Simulation summary

The (010) surface of PtNiGe2 (P21/m) (5.4 Å film) was studied in DFT (PBEsol), where its surface energy equals 1.52 J/m².
Within CHGNet 0.3.0 (machine-learned potential), fcc Cu(001) (film thickness 14.3 Å) is found to have a surface energy of 1.02 J/m². In the lab, Cu (Fm-3m) shows a mean surface energy of 1.6 J/m² (just below melting point, approximate).
Within DFT (PBE), In3As2Sb(11-20) (P3m1) (film thickness 8.8 Å) (remark: doubtful: it includes the strain energy of another functional's geometry) is found to have a surface energy of 0.37 J/m².
Within MACE-MPA-0 (machine-learned potential), CuNi(110) (Pm-3m) (film thickness 6.0 Å) is found to have a surface energy of 1.65 J/m².
Within DFT-LDA, CuNi2(11-20) (P-3m1) (film thickness 6.3 Å) (remark: doubtful: it includes the strain energy of another functional's geometry) is found to have a surface energy of 3.08 J/m².
The (110) surface of BeSnP2 (I-42d) (9.5 Å film) was studied in SevenNet-0 (machine-learned potential), where its surface energy equals 0.73 J/m².
Ge2N2O(010) (Cmc2_1) (film thickness 8.7 Å) was studied in PET-OMat-S (machine-learned potential), where its surface energy equals 1.47 J/m².
Within DFT (PBEsol), Ce2NAs(11-20) (R-3m) (film thickness 7.5 Å) is found to have a surface energy of 1.28 J/m².
Within MACE-MPA-0 (machine-learned potential), SnSiO4(010) (Cmmm) (film thickness 6.5 Å) is found to have a surface energy of 0.94 J/m².
Within SevenNet-l3i5 (machine-learned potential), AlMn3(110) (Fm-3m) (film thickness 4.0 Å) (remark: not the ground state) is found to have a surface energy of 1.74 J/m².
Within DFT (PBEsol), the (110) surface of KFe2S3 (Cmcm) (13.3 Å film) (remark: doubtful) is found to have a surface energy of 0.17 J/m².
Within DFT-LDA, In2PAs(110) (I-42d) (film thickness 4.2 Å) (remark: doubtful: it includes the strain energy of another functional's geometry) is found to have a surface energy of 0.62 J/m².
The (110) surface of TiNiCu (I4mm) (8.9 Å film) was studied in DFT (PBE), where its surface energy equals 1.72 J/m².
Within DFT (PBEsol), WNbSi4(100) (Cmmm) (film thickness 6.8 Å) is found to have a surface energy of 2.42 J/m².
Within PBEsol+U, Ti2N2O(010) (Cmc2_1) (film thickness 9.1 Å) (remark: doubtful: it includes the strain energy of another functional's geometry) is found to have a surface energy of 1.49 J/m².
MoTaCN(11-20) (P3m1) (film thickness 4.4 Å) was studied in PET-OMat-S (machine-learned potential), where its surface energy equals 2.39 J/m².